Relaxed structures from a DFT study of interstitial H near the interface of amorphous HfO2 on monolayer WSe2

They can include metastable forms and reference structures, such as a clean host or a free molecule. Learned potentials proposed many of the starting structures, and made any amorphous part.

A periodic cell (H9Hf50O104Se32W16, charge +1), relaxed in r2SCAN+rVV10:
211
Lattice="13.1978 0 0 0 11.4296 0 0 0 20.1295" pbc="T T T"
Se 5.288 0.632 1.626
Se 8.635 0.609 1.58
Se 11.924 0.613 1.624
Se 3.619 3.436 1.629
Se 0.358 3.459 1.618
Se 6.952 3.461 1.557
Se 10.292 3.458 1.584
Se 1.986 6.333 1.629
Se 5.259 6.33 1.581
Se 11.93 6.301 1.639
Se 8.619 6.352 1.563
Se 0.358 9.187 1.632
Se 3.619 9.227 1.639
Se 6.982 9.216 1.589
Se 10.282 9.203 1.613
Se 1.987 0.599 1.65
W 8.623 2.521 3.228
W 6.96 5.38 3.204
W 10.255 5.365 3.248
W 8.619 8.249 3.25
W 5.302 8.26 3.23
W 1.985 2.501 3.308
W 5.31 2.543 3.271
W 11.905 2.515 3.288
W 0.352 5.359 3.295
W 3.629 5.36 3.263
W 2.003 8.237 3.3
W 11.908 8.223 3.291
W 0.35 11.082 3.317
W 3.651 11.101 3.316
W 6.979 11.113 3.257
W 10.267 11.099 3.281
Se 8.615 0.639 4.929
Se 3.641 3.469 4.943
Se 6.997 3.498 4.878
Se 10.237 3.478 4.925
Se 1.992 6.321 4.941
Se 5.309 6.335 4.852
Se 8.594 6.325 4.883
Se 6.958 9.194 4.908
Se 10.251 9.186 4.948
Se 2 0.603 4.99
Se 5.346 0.649 4.954
Se 11.896 0.619 4.97
Se 0.336 3.471 4.97
Se 11.884 6.311 4.955
Se 0.35 9.169 4.976
Se 3.678 9.177 4.955
H 5.816 6.636 7.057
H 2.808 5.658 7.206
O 5.437 3.417 7.279
H 8.472 7.015 7.319
H 0.36 0.352 7.545
O 3.532 6.063 7.703
O 0.122 10.853 7.713
O 0.94 2.07 7.772
O 10.98 2.471 7.837
O 6.129 6.283 7.904
O 8.389 7.704 7.994
Hf 5.958 1.708 8.103
O 2.818 9.375 8.185
O 4.019 0.948 8.282
O 7.966 1.342 8.472
O 13.101 5.034 8.468
O 1.046 7.656 8.538
Hf 12.689 3.162 8.617
Hf 4.988 4.687 8.74
O 11.936 8.622 8.894
O 6.026 11.123 8.947
O 10.678 6.375 9.039
Hf 2.389 1.874 9.085
O 3.159 3.785 9.147
Hf 2.996 7.509 9.104
Hf 0.652 9.638 9.104
Hf 10.008 8.244 9.295
O 5.006 8.51 9.328
Hf 4.071 10.465 9.284
Hf 9.915 2.001 9.361
Hf 12.74 6.678 9.547
Hf 6.826 7.458 9.479
O 8.762 3.728 9.62
O 5.8 2.877 9.721
O 9.861 11.198 9.723
O 2.092 11.383 9.8
O 8.102 9.177 9.858
Hf 7.801 11.208 9.89
O 0.826 2.902 10.238
O 6.484 5.447 10.204
O 4.074 6.043 10.223
O 11.729 1.319 10.317
O 11.299 3.628 10.324
Hf 9.916 5.165 10.601
O 1.625 6.218 10.605
O 2.26 9.023 10.618
O 8.778 7.004 10.722
O 13.052 10.559 10.921
Hf 7.284 3.324 11.036
Hf 2.353 4.342 11.003
O 8.354 1.434 11.116
O 3.165 2.098 11.127
O 13.121 8.014 11.177
O 10.486 8.954 11.202
Hf 11.157 11.072 11.347
O 11.574 6.042 11.406
O 4.273 10.748 11.357
O 6.377 7.828 11.581
O 7.045 10.48 11.698
Hf 12.621 2.618 11.812
Hf 1.693 10.971 11.827
Hf 5.219 6.055 11.905
O 8.845 4.333 12.134
Hf 1.723 7.716 12.12
Hf 8.425 8.707 12.055
O 6.264 1.907 12.321
Hf 4.367 1.266 12.426
O 0.857 4.208 12.383
O 3.747 4.67 12.395
O 3.812 7.792 12.473
O 6.32 4.433 12.556
Hf 11.702 7.632 12.633
Hf 5.266 9.353 12.612
O 0.753 1.222 12.653
O 11.261 1.183 12.8
O 9.354 10.662 12.844
Hf 7.609 0.523 13.12
O 1.349 9.47 13.171
O 11.74 3.693 13.336
O 2.934 0.139 13.364
O 9.754 8.03 13.471
O 0.435 7.042 13.568
O 11.906 9.533 13.634
O 5.591 11.28 13.633
O 7.137 8.908 13.711
O 8.547 2.25 13.828
O 3.675 2.456 13.994
Hf 7.849 4.235 13.951
Hf 0.011 5.018 14.099
O 7.986 6.242 14.088
O 5.226 6.307 14.078
O 11.436 6.195 14.178
Hf 10.522 2.367 14.265
Hf 4.286 4.337 14.431
Hf 1.861 1.513 14.452
O 2.693 5.572 14.617
O 4.787 8.985 14.648
Hf 10.225 10.057 14.682
O 0.663 3.102 14.82
O 6.242 3.895 15.106
Hf 6.627 7.518 15.109
Hf 0.314 9.407 15.054
O 7.694 11.326 15.12
O 9.597 4.294 15.206
Hf 9.744 6.528 15.151
Hf 3.485 7.269 15.274
O 10.145 0.635 15.37
O 1.186 11.229 15.449
Hf 5.629 10.711 15.57
O 2.009 8.558 15.787
O 9.974 8.446 15.889
O 11.855 10.301 16.017
O 11.501 2.58 16.094
O 0.011 5.177 16.139
O 5.175 7.082 16.435
O 2.246 2.067 16.485
O 4.204 3.942 16.536
O 7.927 6.732 16.455
O 6.056 1.132 16.635
O 6.689 9.32 16.611
O 12.787 8.007 16.781
O 3.998 11.056 16.815
Hf 8.294 0.789 16.929
O 8.113 2.858 16.894
Hf 0.254 3.169 16.88
Hf 6.174 3.385 17.093
O 10.318 5.987 17.13
O 2.925 6.573 17.109
Hf 11.38 0.563 17.189
Hf 10.09 3.727 17.258
Hf 1.945 0.139 17.41
O 9.597 10.638 17.368
O 0.069 1.173 17.619
Hf 10.719 8.942 17.708
Hf 12.385 6.077 17.773
Hf 1.672 8.011 17.843
O 9.974 1.741 18.003
Hf 3.196 3.109 18.102
O 11.904 4.101 18.131
O 6.39 5.121 18.103
O 1.403 3.789 18.35
Hf 4.701 6.481 18.263
O 1.33 9.947 18.303
Hf 5.075 0.492 18.425
Hf 8.082 6.413 18.354
O 7.28 0.067 18.538
O 8.882 8.311 18.587
Hf 7.098 9.444 18.568
O 5.21 2.56 18.675
O 11.784 10.469 18.678
O 3.095 1.115 18.793
H 12.747 10.329 18.807
O 9.018 4.6 18.903
O 0.71 6.673 18.882
O 6.431 7.51 18.925
O 3.563 8.107 18.934
O 11.37 7.511 19.073
O 3.612 4.953 19.166
H 4.083 8.932 19.157
O 5.264 10.07 19.152
H 2.69 5.255 19.283
H 8.541 3.992 19.486
H 12.042 7.785 19.712

A periodic cell (H9Hf50O104Se32W16, charge +1), relaxed in r2SCAN+rVV10:
211
Lattice="13.1978 0 0 0 11.4296 0 0 0 20.1295" pbc="T T T"
Se 6.967 3.478 1.545
Se 8.638 6.362 1.539
Se 2.008 0.618 1.638
Se 8.653 0.63 1.558
Se 11.95 0.635 1.609
Se 5.306 0.653 1.613
Se 0.381 3.479 1.597
Se 3.639 3.454 1.618
Se 10.319 3.476 1.561
Se 5.277 6.345 1.57
Se 11.952 6.34 1.581
Se 2.012 6.354 1.615
Se 0.383 9.207 1.609
Se 3.635 9.244 1.63
Se 6.992 9.234 1.575
Se 10.315 9.222 1.597
W 8.646 2.541 3.207
W 6.979 5.398 3.189
W 10.287 5.389 3.215
W 5.319 8.274 3.219
W 8.638 8.264 3.225
W 7 11.134 3.239
W 2.005 2.522 3.294
W 11.928 2.537 3.268
W 5.329 2.56 3.259
W 0.364 5.385 3.264
W 3.65 5.377 3.252
W 11.936 8.237 3.262
W 2.021 8.257 3.287
W 0.371 11.098 3.303
W 3.671 11.12 3.303
W 10.286 11.123 3.258
Se 5.33 6.351 4.841
Se 5.369 0.665 4.941
Se 8.638 0.659 4.909
Se 0.355 3.498 4.948
Se 3.66 3.486 4.932
Se 7.022 3.515 4.861
Se 10.261 3.504 4.9
Se 2.005 6.337 4.922
Se 8.623 6.342 4.858
Se 11.905 6.333 4.927
Se 3.696 9.194 4.944
Se 6.983 9.212 4.888
Se 10.274 9.203 4.917
Se 2.018 0.623 4.976
Se 11.913 0.64 4.951
Se 0.366 9.186 4.96
H 5.815 6.714 7.049
H 2.814 5.697 7.208
O 5.466 3.466 7.265
H 8.505 7.045 7.322
H 0.385 0.387 7.526
O 3.542 6.103 7.699
O 0.148 10.886 7.683
O 0.959 2.112 7.764
O 10.991 2.542 7.821
O 6.134 6.351 7.889
O 8.418 7.739 7.991
Hf 5.981 1.753 8.09
O 2.853 9.406 8.164
O 4.044 0.992 8.259
O 7.988 1.384 8.455
O 13.12 5.069 8.495
O 1.059 7.703 8.537
Hf 12.707 3.19 8.62
Hf 5.011 4.738 8.722
O 11.955 8.677 8.906
O 6.047 11.166 8.936
O 10.701 6.421 9.037
Hf 2.418 1.92 9.068
O 3.195 3.819 9.147
Hf 3.01 7.554 9.105
Hf 0.673 9.688 9.091
Hf 10.029 8.288 9.302
O 5.025 8.55 9.341
Hf 4.094 10.505 9.266
Hf 9.946 2.046 9.35
Hf 6.85 7.504 9.474
O 8.79 3.774 9.608
Hf 12.754 6.725 9.556
O 5.821 2.919 9.709
O 9.891 11.243 9.714
O 8.127 9.221 9.847
O 2.11 11.415 9.755
Hf 7.826 11.251 9.875
O 11.794 1.367 10.242
O 0.869 2.963 10.235
O 6.497 5.503 10.172
O 4.073 6.063 10.223
O 11.316 3.669 10.335
Hf 9.937 5.214 10.603
O 1.638 6.279 10.605
O 2.28 9.062 10.601
O 8.799 7.05 10.724
O 13.093 10.614 10.912
Hf 7.315 3.351 11.011
Hf 2.37 4.41 10.989
O 8.383 1.47 11.092
O 3.172 2.071 11.112
O 13.123 8.058 11.198
O 10.499 9 11.215
O 4.279 10.787 11.345
Hf 11.199 11.136 11.324
O 11.588 6.092 11.408
O 6.395 7.861 11.583
O 7.065 10.517 11.682
Hf 12.653 2.698 11.799
Hf 1.741 11.076 11.793
Hf 5.238 6.085 11.891
O 8.884 4.356 12.132
Hf 1.722 7.781 12.114
Hf 8.454 8.77 12.06
O 6.305 1.949 12.316
Hf 4.407 1.312 12.424
O 0.89 4.291 12.388
O 3.78 4.675 12.383
O 6.37 4.487 12.508
O 3.819 7.821 12.471
Hf 5.277 9.388 12.589
O 0.773 1.288 12.659
O 11.262 1.284 12.696
Hf 11.692 7.681 12.658
O 9.37 10.677 12.877
Hf 7.65 0.538 13.121
O 1.39 9.565 13.129
O 2.969 0.194 13.362
O 11.821 3.736 13.366
O 9.727 8.049 13.504
O 0.448 7.181 13.635
O 11.907 9.569 13.643
O 5.616 11.314 13.614
O 7.146 8.947 13.71
O 8.581 2.251 13.802
Hf 7.856 4.212 13.926
O 3.702 2.495 13.991
O 5.226 6.309 14.071
Hf 10.556 2.417 14.233
Hf 0.067 5.092 14.151
O 7.973 6.208 14.179
O 11.454 6.22 14.169
Hf 4.264 4.378 14.428
Hf 1.889 1.563 14.455
O 2.647 5.614 14.577
O 4.793 9.017 14.623
Hf 10.229 10.038 14.765
O 0.727 3.184 14.858
O 6.223 3.826 15.04
Hf 0.397 9.437 14.967
O 9.623 4.257 15.149
Hf 6.639 7.557 15.091
O 7.724 11.351 15.119
O 10.313 0.643 15.236
Hf 9.762 6.485 15.18
Hf 3.493 7.303 15.238
O 1.244 11.263 15.422
Hf 5.624 10.747 15.55
O 2.047 8.593 15.779
O 10.215 8.336 15.928
O 12.001 10.287 16.031
O 11.52 2.603 16.102
O 13.119 5.218 16.194
O 5.183 7.126 16.404
O 2.306 2.091 16.479
O 4.231 4.02 16.544
O 7.977 7.005 16.495
O 6.641 9.372 16.624
O 6.07 1.125 16.651
O 8.138 2.805 16.847
O 4.015 11.078 16.811
Hf 0.252 3.232 16.899
O 12.88 8.009 16.881
Hf 8.33 0.712 16.963
Hf 6.197 3.325 17.017
Hf 11.432 0.6 17.087
O 10.113 5.803 17.15
O 2.942 6.573 17.062
O 9.697 10.566 17.078
Hf 10.082 3.686 17.259
Hf 1.954 0.145 17.397
O 0.109 1.2 17.585
Hf 11.101 8.947 17.643
Hf 1.687 7.989 17.841
O 9.975 1.645 17.977
O 6.485 5.107 17.961
Hf 12.364 6.081 17.972
Hf 3.21 3.123 18.087
O 11.881 4.077 18.192
Hf 4.724 6.43 18.198
Hf 8.139 6.318 18.295
O 1.43 9.938 18.306
Hf 5.066 0.513 18.426
O 1.42 3.793 18.37
O 7.315 0 18.548
O 5.231 2.574 18.646
Hf 6.952 9.398 18.589
O 11.747 10.62 18.71
O 3.113 1.13 18.789
O 8.879 8.389 18.79
O 8.97 4.483 18.938
O 0.797 6.607 18.906
O 6.452 7.432 18.905
O 11.253 7.459 18.895
O 3.595 8.021 18.941
H 12.654 10.58 19.055
O 3.635 4.955 19.163
H 4.056 8.857 19.202
O 5.208 10.082 19.183
H 2.72 5.274 19.301
H 8.457 3.889 19.502
H 9.386 8.34 19.621

A periodic cell (H9Hf50O104Se32W16, net moment 1 μB), relaxed in r2SCAN+rVV10:
211
Lattice="13.1978 0 0 0 11.4296 0 0 0 20.1295" pbc="T T T"
Se 5.305 0.647 1.524
Se 8.621 6.348 1.522
Se 8.626 0.606 1.568
Se 11.936 0.621 1.595
Se 3.627 3.425 1.623
Se 0.368 3.455 1.594
Se 6.943 3.456 1.55
Se 10.302 3.455 1.559
Se 2.002 6.325 1.611
Se 5.261 6.332 1.562
Se 11.936 6.313 1.58
Se 0.363 9.18 1.603
Se 3.61 9.246 1.645
Se 6.975 9.226 1.574
Se 10.3 9.204 1.589
Se 2.004 0.582 1.651
W 8.633 2.523 3.205
W 3.645 5.36 3.249
W 6.969 5.399 3.182
W 10.262 5.371 3.209
W 8.632 8.243 3.217
W 5.299 8.256 3.213
W 6.921 11.149 3.239
W 1.985 2.497 3.29
W 5.31 2.472 3.257
W 11.914 2.514 3.265
W 0.354 5.361 3.263
W 1.985 8.224 3.282
W 11.917 8.215 3.256
W 0.331 11.066 3.297
W 10.287 11.102 3.251
W 3.743 11.151 3.296
Se 6.998 3.49 4.85
Se 5.32 6.339 4.84
Se 8.615 0.635 4.898
Se 0.341 3.474 4.947
Se 3.647 3.457 4.919
Se 10.244 3.485 4.894
Se 1.996 6.31 4.922
Se 8.607 6.33 4.86
Se 11.885 6.31 4.92
Se 3.676 9.191 4.927
Se 6.965 9.199 4.876
Se 10.258 9.185 4.913
Se 2.015 0.586 4.956
Se 11.897 0.624 4.955
Se 5.388 0.668 5.032
Se 0.344 9.159 4.955
H 5.848 6.671 7.042
H 2.889 5.78 7.084
O 5.439 3.462 7.27
H 8.492 7.072 7.303
H 0.384 0.374 7.511
O 3.545 6.107 7.718
O 0.14 10.88 7.697
O 0.956 2.103 7.776
O 10.981 2.538 7.827
O 6.15 6.326 7.898
Hf 5.981 1.728 8.039
O 8.409 7.744 7.996
O 2.838 9.4 8.183
O 4.041 0.983 8.273
O 7.987 1.373 8.461
O 13.106 5.057 8.52
O 1.049 7.693 8.549
Hf 12.7 3.175 8.624
Hf 5.008 4.719 8.728
O 11.946 8.672 8.917
O 6.042 11.156 8.934
O 10.692 6.416 9.045
Hf 2.416 1.912 9.074
Hf 3.001 7.542 9.109
Hf 0.67 9.681 9.096
O 3.188 3.809 9.164
Hf 9.933 2.037 9.35
Hf 10.02 8.283 9.305
O 5.02 8.543 9.345
Hf 4.091 10.498 9.272
Hf 6.843 7.494 9.476
O 8.78 3.764 9.613
Hf 12.744 6.718 9.566
O 5.83 2.908 9.692
O 9.881 11.232 9.718
O 2.105 11.409 9.767
O 8.118 9.215 9.859
Hf 7.813 11.246 9.879
O 11.789 1.356 10.237
O 0.861 2.95 10.244
O 6.49 5.496 10.188
O 4.067 6.062 10.229
O 11.303 3.656 10.347
Hf 9.925 5.203 10.607
O 1.629 6.271 10.616
O 2.265 9.056 10.619
O 8.789 7.042 10.727
O 13.082 10.602 10.92
Hf 7.296 3.337 11.007
Hf 2.359 4.401 10.995
O 8.372 1.46 11.098
O 3.166 2.063 11.123
O 13.112 8.045 11.211
O 10.49 8.991 11.222
Hf 11.188 11.128 11.322
O 11.575 6.08 11.416
O 4.278 10.776 11.352
O 6.385 7.853 11.591
O 7.053 10.509 11.691
Hf 12.643 2.687 11.8
Hf 1.728 11.057 11.801
Hf 5.23 6.077 11.896
O 8.87 4.352 12.136
Hf 1.713 7.77 12.125
Hf 8.444 8.762 12.064
O 6.293 1.934 12.319
Hf 4.396 1.296 12.429
O 0.878 4.279 12.394
O 3.769 4.669 12.387
O 6.353 4.47 12.515
O 3.81 7.814 12.485
Hf 5.271 9.378 12.604
O 0.761 1.274 12.665
O 11.248 1.277 12.69
Hf 11.68 7.669 12.667
O 9.358 10.666 12.884
Hf 7.639 0.526 13.131
O 1.376 9.55 13.141
O 2.957 0.178 13.367
O 11.808 3.725 13.368
O 9.716 8.037 13.509
O 0.437 7.163 13.642
O 5.606 11.303 13.631
O 7.14 8.936 13.718
O 11.897 9.55 13.657
O 8.571 2.241 13.804
Hf 7.846 4.201 13.927
O 3.691 2.482 13.995
O 5.221 6.299 14.08
Hf 10.545 2.406 14.234
Hf 0.053 5.078 14.155
O 7.962 6.196 14.19
O 11.441 6.207 14.175
Hf 4.261 4.364 14.429
Hf 1.878 1.548 14.46
O 2.643 5.6 14.582
O 4.789 9.006 14.637
Hf 10.217 10.024 14.773
O 0.712 3.168 14.858
O 6.216 3.808 15.043
Hf 0.386 9.419 14.983
Hf 6.635 7.551 15.109
O 7.716 11.347 15.128
O 10.325 0.628 15.223
O 9.611 4.244 15.152
Hf 9.75 6.47 15.19
Hf 3.491 7.287 15.246
O 1.234 11.249 15.428
Hf 5.613 10.738 15.572
O 2.044 8.577 15.78
O 10.208 8.319 15.934
O 11.993 10.271 16.042
O 11.507 2.592 16.103
O 13.108 5.203 16.195
O 5.178 7.112 16.415
O 2.292 2.081 16.481
O 4.222 4.005 16.542
O 7.972 6.99 16.507
O 6.64 9.361 16.633
O 6.063 1.111 16.673
O 8.128 2.789 16.849
O 4.003 11.072 16.82
Hf 0.243 3.215 16.902
O 12.874 7.997 16.877
Hf 8.314 0.698 16.98
Hf 6.189 3.317 17.025
Hf 11.423 0.588 17.085
O 2.937 6.557 17.066
O 9.687 10.555 17.063
O 10.106 5.785 17.153
Hf 10.07 3.672 17.264
Hf 1.952 0.133 17.403
O 0.097 1.188 17.586
Hf 11.092 8.933 17.65
Hf 1.682 7.973 17.844
O 9.964 1.628 17.976
O 6.479 5.096 17.965
Hf 12.359 6.062 17.977
Hf 3.199 3.117 18.092
O 11.872 4.059 18.193
Hf 4.718 6.42 18.213
Hf 8.134 6.307 18.315
O 1.425 9.922 18.299
O 1.408 3.79 18.365
Hf 5.06 0.51 18.462
O 5.216 2.576 18.646
Hf 6.938 9.385 18.611
O 7.308 11.415 18.564
O 11.716 10.613 18.713
O 3.101 1.127 18.792
O 8.879 8.384 18.788
O 8.96 4.466 18.938
O 0.79 6.593 18.904
O 6.448 7.418 18.908
O 11.249 7.441 18.89
O 3.581 8.005 18.945
H 12.602 10.589 19.108
O 3.63 4.94 19.163
H 4.034 8.838 19.224
O 5.186 10.058 19.164
H 2.722 5.263 19.335
H 8.466 3.882 19.532
H 9.365 8.347 19.633

A periodic cell (H9Hf50O104Se32W16, charge -1), relaxed in r2SCAN+rVV10:
211
Lattice="13.1978 0 0 0 11.4296 0 0 0 20.1295" pbc="T T T"
Se 5.406 0.775 1.648
Se 8.739 0.755 1.598
Se 12.035 0.752 1.626
Se 0.47 3.602 1.62
Se 3.747 3.576 1.646
Se 7.064 3.619 1.592
Se 10.4 3.61 1.603
Se 2.106 6.474 1.63
Se 5.396 6.458 1.605
Se 8.74 6.484 1.607
Se 12.032 6.466 1.614
Se 0.468 9.324 1.63
Se 7.087 9.344 1.61
Se 10.389 9.33 1.621
Se 3.736 9.356 1.649
Se 2.105 0.737 1.658
W 7.084 5.521 3.248
W 2.098 2.642 3.313
W 5.427 2.682 3.303
W 8.735 2.664 3.256
W 12.021 2.654 3.294
W 0.456 5.51 3.288
W 3.743 5.502 3.279
W 10.389 5.517 3.276
W 2.114 8.378 3.304
W 5.411 8.394 3.256
W 8.736 8.386 3.28
W 12.024 8.362 3.294
W 0.463 11.218 3.319
W 3.764 11.236 3.326
W 7.091 11.25 3.277
W 10.38 11.237 3.287
Se 8.735 0.773 4.944
Se 7.113 3.634 4.919
Se 10.363 3.618 4.941
Se 2.096 6.463 4.941
Se 5.413 6.476 4.877
Se 8.725 6.466 4.92
Se 7.069 9.332 4.93
Se 2.109 0.742 4.993
Se 5.456 0.78 4.975
Se 12.011 0.757 4.971
Se 0.452 3.618 4.969
Se 3.744 3.611 4.954
Se 12.014 6.462 4.968
Se 0.464 9.309 4.977
Se 3.782 9.315 4.969
Se 10.374 9.33 4.96
H 5.818 6.655 7.056
H 2.809 5.646 7.214
O 5.47 3.422 7.27
H 8.485 7.018 7.326
H 0.356 0.342 7.551
O 3.534 6.057 7.703
O 0.112 10.845 7.722
O 0.941 2.064 7.758
O 10.982 2.462 7.823
O 6.129 6.295 7.902
O 8.395 7.703 8.005
Hf 5.966 1.702 8.087
O 2.824 9.36 8.176
O 4.024 0.943 8.262
O 7.971 1.325 8.45
O 13.098 5.022 8.475
O 1.04 7.65 8.537
Hf 12.689 3.147 8.616
Hf 5.003 4.687 8.734
O 11.933 8.619 8.909
O 6.028 11.117 8.941
O 10.677 6.37 9.029
Hf 2.394 1.865 9.074
O 3.171 3.775 9.128
Hf 2.992 7.502 9.115
Hf 0.648 9.63 9.114
Hf 10.006 8.237 9.319
O 5.008 8.51 9.334
Hf 4.072 10.459 9.274
Hf 9.927 1.987 9.357
Hf 6.829 7.456 9.488
O 8.779 3.719 9.597
Hf 12.733 6.672 9.554
O 5.809 2.875 9.703
O 9.87 11.173 9.717
O 2.091 11.37 9.78
O 8.107 9.168 9.863
Hf 7.808 11.198 9.882
O 0.837 2.891 10.222
O 6.501 5.45 10.177
O 4.091 6.038 10.213
O 11.747 1.303 10.28
O 11.303 3.613 10.317
Hf 9.924 5.157 10.602
O 1.639 6.214 10.589
O 2.258 9.004 10.609
O 8.797 7.002 10.739
O 13.058 10.546 10.924
Hf 7.303 3.304 11.015
Hf 2.352 4.334 10.989
O 8.382 1.423 11.081
O 3.169 2.079 11.101
O 13.119 7.995 11.184
O 10.488 8.946 11.227
O 4.252 10.741 11.343
O 11.579 6.04 11.392
Hf 11.165 11.068 11.352
O 6.382 7.815 11.582
O 7.05 10.47 11.685
Hf 12.634 2.609 11.808
Hf 1.716 10.962 11.827
Hf 5.232 6.04 11.905
O 8.855 4.319 12.117
Hf 1.712 7.707 12.13
Hf 8.435 8.722 12.087
O 6.275 1.885 12.273
Hf 4.37 1.278 12.425
O 0.865 4.207 12.364
O 3.758 4.643 12.366
O 6.344 4.425 12.494
O 3.807 7.775 12.468
O 0.759 1.208 12.634
Hf 5.265 9.35 12.598
O 11.259 1.197 12.748
Hf 11.686 7.628 12.66
O 9.354 10.639 12.875
Hf 7.621 0.5 13.122
O 1.369 9.462 13.149
O 11.756 3.683 13.317
O 2.943 0.14 13.359
O 9.733 8.053 13.538
O 0.415 7.075 13.59
O 5.584 11.285 13.592
O 7.134 8.904 13.713
O 11.911 9.502 13.655
O 8.54 2.228 13.773
Hf 7.829 4.204 13.934
O 3.658 2.459 13.977
Hf 0.015 5.023 14.11
O 7.961 6.199 14.113
O 11.415 6.172 14.143
O 5.217 6.273 14.067
Hf 10.514 2.372 14.243
Hf 4.216 4.354 14.426
Hf 1.846 1.501 14.459
O 2.624 5.615 14.531
O 4.767 9.02 14.592
O 0.653 3.086 14.8
Hf 10.246 9.999 14.782
O 6.181 3.821 15.017
O 9.586 4.227 15.119
Hf 6.645 7.514 15.132
Hf 0.326 9.357 15.075
O 7.643 11.363 15.102
Hf 9.73 6.484 15.186
Hf 3.472 7.314 15.202
O 10.18 0.62 15.288
O 1.19 11.234 15.442
Hf 5.578 10.739 15.542
O 2.124 8.675 15.757
O 10.166 8.342 15.992
O 11.92 10.308 16.012
O 11.488 2.56 16.078
O 13.172 5.139 16.117
O 5.128 7.171 16.379
O 2.235 2.074 16.474
O 4.151 3.973 16.495
O 7.942 6.85 16.491
O 6.009 1.151 16.607
O 6.631 9.377 16.591
O 13.015 7.931 16.674
O 8.088 2.87 16.839
O 3.969 11.078 16.802
Hf 8.252 0.794 16.919
Hf 0.216 3.185 16.882
Hf 6.147 3.387 17.017
O 10.332 5.796 17.002
O 2.901 6.573 17.022
Hf 11.359 0.548 17.134
Hf 10.088 3.731 17.227
O 9.522 10.607 17.169
Hf 1.9 0.136 17.404
O 0.039 1.162 17.609
Hf 12.37 6.125 17.816
Hf 1.655 8.004 17.797
O 6.337 5.174 17.858
Hf 10.558 8.905 17.906
O 9.928 1.68 17.966
Hf 3.168 3.123 18.076
O 11.904 4.084 18.134
Hf 4.657 6.477 18.179
O 1.313 9.945 18.298
Hf 5.036 0.533 18.398
O 1.375 3.756 18.368
O 7.244 0.092 18.524
Hf 7.987 6.393 18.508
O 5.189 2.6 18.638
Hf 6.982 9.458 18.558
O 8.752 8.379 18.747
O 11.651 10.508 18.705
O 3.069 1.138 18.782
O 6.286 7.576 18.842
O 9.021 4.571 18.858
O 0.771 6.627 18.86
O 11.268 7.404 18.882
O 3.535 8.083 18.923
H 12.596 10.345 18.893
O 3.567 4.976 19.139
H 2.645 5.291 19.242
H 4.036 8.905 19.162
O 5.195 10.143 19.194
H 8.538 4.01 19.478
H 7.19 5.663 20.047
